## Nb3SmO9 (space group Pna2_1)
DFT (r2SCAN) results
formation energy: -3.13 eV per atom

## Cs10P2Te3 (space group Cmmm)
DFT (r2SCAN) results
formation energy: -0.88 eV per atom